Calculated properties

r2SCAN+U predicts that trigonal KFePt$_{2}$O$_{6}$ (P-31m) has an incompressibility of 56 GPa. HSE06 hybrid DFT gives orthorhombic SrTb$_{2}$S$_{4}$ (Pnma) (remark: 4f levels left out) a calculated E$_{g}$^dir of 2.61 eV and a calculated band gap with SOC of 2.59 eV. Experimentally, it has a band gap of 2.88 eV (orthorhombic). MPB, on r2SCAN with the gap of HSE06 gives fergusonite YNbO4 (C2/c) a shortest anomalous-dispersion wavelength λ$_{min}$ of a waveguide of 569 nm. r2SCAN meta-GGA predicts that the (100) face of cubic LiNb$_{6}$Ir (Pm-3) has a surface energy of 2.3 J m-2. HSE06 with spin-orbit coupling predicts that HgMo3Se6 (P-3m1) has a difference between the direct and fundamental band gaps (HSE06+SOC) of 0.20 eV and a spin–orbit lowering of the HSE06 gap E$_{g}$ of 0.00 eV. HSE06 hybrid DFT gives orthorhombic InSiAs (Imm2) (temperature: 300) a maximum directional lattice thermal conductivity κ$_{lat}$ at T = 300 K (BTE with HSE06 force constants) of 23.72 W m-1 K-1, an isotopically pure mean κ$_{L}$ at 300 K (HSE06, BTE) of 19.04 W m-1 K-1, a four-phonon scattering rate normalized to the total rate for heat-carrying phonons at 300 K (BTE at the HSE06 level) of 12.6 %, a phonon mean free path at 50% cumulative lattice thermal conductivity at 300 K (BTE, HSE06) of 228.0 nm, a lattice contribution to the a-axis thermal conductivity at 300 K (HSE06 + BTE) of 23.72 W m-1 K-1 and a b-axis lattice thermal conductivity at 300 K (HSE06, phonon BTE) of 15.20 W m-1 K-1. Boltzmann transport at a constant relaxation time (r2SCAN's bands fitted to HSE06's, with spin-orbit coupling) predicts that anti-Ruddlesden-Popper Ba$_{4}$Bi$_{2}$O (temperature: 300, bands: hse06, doping: 20) has a thermopower at 300 K for hole doping of 10²⁰ cm⁻³ within the constant scattering time approximation of 42 μV K⁻¹, a hole m*$_{cond}$ at p = 10²⁰ cm⁻³ and 300 K of 0.30 m_e, a p-type Fermi surface complexity factor N$_{v}$*K* at 10²⁰ cm⁻³ and 300 K of 1.0, a power factor S²σ at optimal hole doping at 300 K for a relaxation time of 10 fs of 4.3 μW/(cm K²), a best-axis power factor S²σ at optimal hole doping at 300 K for a relaxation time of 10 fs of 6.4 μW/(cm K²) and a peak σS² along the most favourable axis relative to σS² along the least favourable axis at equal p-type doping (300 K) of 112.6. r2SCAN meta-GGA gives the (103) face of tetragonal Ir$_{3}$AlSi$_{3}$ (P4$_{1}$2$_{1}$2) a work function φ of 4.6 eV. r2SCAN, from the Fermi surface predicts that InSb2Se (C2/m) has an average plasma frequency of 2.41 eV. r2SCAN meta-GGA gives orthorhombic CdSb$_{2}$ (Pna2$_{1}$) (temperature: 300) a max. principal κ$_{L}$ (300 K, BTE, r2SCAN) of 3.54 W m-1 K-1, an isotopically pure average lattice thermal conductivity at 300 K (r2SCAN, BTE) of 3.26 W m-1 K-1, a r2SCAN BTE 4ph share of heat-carrying phonon scattering at T = 300 K of 13.9 %, a κ-weighted median phonon MFP (r2SCAN, BTE, 300 K) of 174.6 nm, a κ$_{L}$ along a at 300 K (BTE, r2SCAN) of 3.00 W m-1 K-1 and a r2SCAN lattice thermal conductivity κ$_{L}$ in the b direction at 300 K from the phonon Boltzmann equation of 3.18 W m-1 K-1. r2SCAN+rVV10 gives the (21-34) face of rhombohedral SrThAsP (R3m) a surface energy of 1.2 J m-2. HSE06 hybrid DFT gives LaPaO4 (P4/mmm) a calculated VBM–CBM gap of 3.9 eV.